crystal	space group	functional	result
Ba2HfSe4	P21/m	r2SCAN+rVV10 shifted to the HSE06 gap	589 nm refractive index for polarization 6° off the c-axis 2.46; refractive index along the b axis at 589 nm 2.46; index of refraction at 589 nm approximately perpendicular to the bc-plane 2.48
Al2ZnSe3S	P1	r2SCAN shifted to the HSE06 gap	589 nm refractive index for polarization 38° off the c-axis 2.43; 589 nm refractive index for polarization 57° off the c-axis 2.44; RI at 589 nm (vibration direction 46° from b) 2.44
Bi4As2S3	P-3m1	r2SCAN+rVV10 shifted to the HSE06 gap	n_o(589 nm) 7.75; refractive index n in the crystallographic c direction at λ = 589 nm 7.43
Li2SmSbS4	P2/m	r2SCAN shifted to the HSE06 gap	index of refraction at 589 nm approximately perpendicular to the bc-plane 2.95; refractive index along the b axis at 589 nm 3.22; 589 nm refractive index for polarization 6° off the c-axis 3.22